DFT results

monoclinic hafnium oxide (P2_1/c), Al at the Hf position, in the q = -1 charge state by PBEsol (partly with r2SCAN force constants) + T-matrix (remark: not checked against measurements; the defect's scattering is probably a little low; a charged defect's resonance can depend on the cell's size; the host's anharmonic force constants fit less well than usual) -> lowest resonant phonon-scattering frequency (sharp or broad, from the scattering phase shifts) 4.2 THz
wurtzite GaN (P63mc), W on Ga's site, charge +1, 2 unpaired electrons, no free-carrier scattering, 1e20 defects/cm³, averaged over directions by HSE06 (partly with r2SCAN force constants) + T-matrix and Boltzmann transport (remark: the same calculation in r2SCAN missed its lab check on dopants that give free carriers; the defect's scattering is probably a little low; leaves out scattering by the defect's spin or reorientation; from a small supercell, whose images affect the defect strongly) -> lattice thermal conductivity at 300 K (free paths limited by boundaries to 20 nm) 16.6 W/(m K), lattice thermal conductivity at 300 K (free paths limited by boundaries to 100 nm) 34.5 W/(m K), lattice thermal conductivity at 300 K (free paths limited by boundaries to 1000 nm) 56.9 W/(m K)
amorphous In-Ga oxide (In:Ga = 1:2), In atom (bonded to 6 O at 2.10 to 2.25 Å), defect-free, quenched sample 8 by HSE06 on r2SCAN geometries (remark: such values missed their lab check, which had only other elements; a learned potential made the glass) -> quadrupole coupling C_Q of ¹¹⁵In 174 MHz
corundum (alumina), Zn-C pair (Zn_Al–C_O), charge 0, spin 1/2, about C1 symmetry, nucleus: C with 1 O at 1.57 Å and 3 Al at 1.94 to 2.04 Å, part of the defect and with the most spin by r2SCAN on HSE06 geometries (remark: this charge is never the stable one; in a test radical the isotropic part was over 25% off the all-electron value) -> isotropic ¹³C hyperfine coupling a 132 MHz, axial ¹³C hyperfine coupling b (A∥ = a + 2b) 73.2 MHz
amorphous In-Ga-O with In:Ga = 1:5, O atom (neighbours Ga at 1.82 Å (which has 4 O), Ga at 1.89 Å (5 O), Ga at 1.97 Å (6 O)), non-defective cell, melt-quench realization 7, spectrum broadened by 1 eV, photon energies calibrated using the experimental ZnO peak by LAK with a full core hole on r2SCAN geometries (remark: not checked against measurements; a learned potential made the glass) -> peak cross-section of the O K-edge absorption (1st of 4 peaks) 0.87 Mb, peak cross-section of the O K-edge absorption (2nd of 4 peaks) 0.85 Mb, peak cross-section of the O K-edge absorption (3rd of 4 peaks) 0.79 Mb, peak cross-section of the O K-edge absorption (4th of 4 peaks) 0.40 Mb
amorphous HfSiO4 network, reaction Si-O + NH3 → Si-NH2 + H-O of one molecule with one Si-O bond, one typical bond, r = 1.62 Å, θ(Si–O–Si) = 133°, nearest neighbors of attacked Si: 4 O, of leaving O: 2 Si by PBE0-D3(BJ) on r2SCAN+rVV10 geometries (remark: the same calculation in r2SCAN+rVV10 missed its lab check on reaction energies; a learned potential made the glass; other bonds change too; the search is unsure in glasses with a metal; the search may have missed a lower form) -> reaction energy (from the free gas and the empty glass, negative if favourable) -0.55 eV
the reaction BH3* → BH2* + H* on Ir(211) precovered with 3.7 B per nm², 1.09 nm² cell by harmonic transition-state theory on rev-vdW-DF2 (remark: this method missed its lab check on clean surfaces' barriers; a bond is so stretched that an adsorbate may be little more than its pieces; an adsorbed state may be short-lived; no saddle was found on the path) -> log10 of the forward rate constant in s⁻¹ (200 °C) 10.1, log10 of the forward rate constant in s⁻¹ (300 °C) 10.6, log10 of the forward rate constant in s⁻¹ (400 °C) 11.0
Ge_2O≡Ge• dangling bond with added SH, near the HfO2/Ge(001) interface, 0.3 Å inside the Ge from interface 2, where its bottom (001) surface meets HfO2 by HISS (remark: one site in one model; the site was built around H, so may be tight; a lower structure may be missing; the passivant also bonds to other atoms; not checked against measurements) -> binding energy (positive if bound) relative to a free SH radical (Fermi level at the VBM of Ge) 2.03 eV
monoclinic ZrO2 (P21/c), Al on Zr's site next to a vacancy of O, charge 0, spin 1/2, on the O site with 3 Zr at a mean 2.09 Å, about C1 symmetry, nucleus: Zr with 6 O at 2.04 to 2.29 Å, 3.45 Å from the atom with the most spin by PBEsol on HSE06 geometries (remark: not checked against measurements) -> quadrupole coupling eQVzz/h of ⁹¹Zr -51.0 MHz
O-site C with added F close to the a-Al2O3/a-InGaZnO4 interface, in the amorphous InGaZnO4, 1.2 Å away from interface 1 by HSE06 (remark: one site in one model; its depth differs with its charge) -> net spin moment (charge state 0) 1 μB, largest Hirshfeld spin of one atom, on C (charge state 0) 0.47 μB
layered hexagonal GaN co-doped with 8.33 cat% Mg and 8.33 cat% Hf, held flat, εxx = εyy = +2% referred to the wurtzite phase's (0001) plane, one SQS realization, Ga40Mg4Hf4N48 by r2SCAN+rVV10 (remark: not checked against measurements) -> lattice constant a 3.293 Å, lattice constant c 4.791 Å
β-Si3N4(0001) with 6.0 NH2 and 6.0 NH per nm², O atom (in C6H14O3V; bonded to V) of the adsorbed product of the step N-H* + VO(OiPr)3 → N-VO(OiPr)2* + iPrOH, coverage 0.67 per nm² by r2SCAN ΔSCF on r2SCAN+rVV10 geometries (remark: its lab check passed, but had no case like this; the product may have lower forms; less sure, as electrons probably drifted into a level that the hole pulls down) -> core-level O 1s binding energy (from the vacuum level of the adsorbate-free surface, calibrated to one measured line) 534.78 eV